Simulation summary

Q: What does DFT (r2SCAN) give for iron aluminum silicide (Fe3Al2Si4) in Cmcm?
A: The average vacancy-set energy is 1.32 eV.

Task: estimate the DFT (PBEsol) result for cobalt nickel germanide (CoNi3Ge4) in Pm.
Answer: average vacancy-set energy 1.62 eV

Q: What does DFT (r2SCAN) give for scandium aluminum germanide (ScAl2Ge2) in P-3m1?
A: The average vacancy-set energy is 0.08 eV.

Task: estimate the DFT (r2SCAN) result for cobalt gallium germanide (Co4Ga3Ge) in Im-3m.
Answer: average vacancy-set energy 0.19 eV